r2SCAN meta-GGA gives trigonal cesium strontium lead fluoride (Cs<sub>3</sub>SrPb<sub>2</sub>F<sub>9</sub>) [P-3m1] a Bader partial charge averaged over Cs sites of 0.92 e, a Bader partial charge averaged over Sr sites of 1.69 e, a Bader partial charge averaged over Pb sites of 1.58 e and a Bader partial charge averaged over F sites of -0.84 e.